At the r2SCAN on r2SCAN+rVV10 geometries level, a surface Cu atom (bonded to 9 Cu, and to N of the adsorbate; 0.1 Å above the adsorbate-free surface's top heavy atom; one of 2 alike) beside intact adsorbed tBuNHNH2 on bare Cu(111) (coverage 1.14 per nm²) shows a Bader charge on Cu in the ground state of 0.13 e, a q_Bader(Cu) with the core hole (hole charge included) of 0.63 e and a spread of the Cu 2p3/2 initial-state shifts across like atoms (highest minus lowest) of 0.11 eV.
At the DFT (r2SCAN) level, a nearest-neighbor Zn_Cu–Hᵢ pair in copper(I) oxide (Cu₂O) in Pn3̄m (charge 0, atom: Cu with 2 O at 1.88 to 1.90 Å and 1 H at 1.94 Å, 1.9 Å from the defect) shows a ground-state Bader charge of Cu of 0.57 e and a shift in the QTAIM atomic charge of Cu from its value in the defect-free crystal of 0.02 e.